- MoVN (space group P4/nmm): vdW-DF2 N(E) within ~0.2 eV of EF 0.629 states/eV per atom
- CuNiRhTa (100) surface (space group I4̄m2), d_slab = 3.8 Å: hybrid DFT (HSE06) N(E) within ~0.2 eV of EF 0.614 states/eV per atom
- PdTi₂N (112̄0) surface (space group P6₃/mmc), d_slab = 7.4 Å: DFT (PBEsol) N(E) within ~0.2 eV of EF 0.751 states/eV per atom
- Zn₄CuIr₃ (space group I4/mmm): r2SCAN+SOC N(E) within ~0.2 eV of EF 0.386 states/eV per atom
- Cu₅AgNi₂ (110) surface (space group Pmm2), d_slab = 4.2 Å: DFT (r2SCAN) N(E) within ~0.2 eV of EF 0.842 states/eV per atom
- Sc3Ru2NiSn3 (space group P-62m): hybrid DFT (HSE06) N(E) within ~0.2 eV of EF 0.543 states/eV per atom
- AsTe2 (space group P-3m1), (11-20) surface, 14.5 Å film: HLE17 N(E) within ~0.2 eV of EF 0.599 states/eV per atom
- GaBa₄O (110) surface (space group Pmn2₁), d_slab = 12.4 Å: DFT (PBEsol) N(E) within ~0.2 eV of EF 0.895 states/eV per atom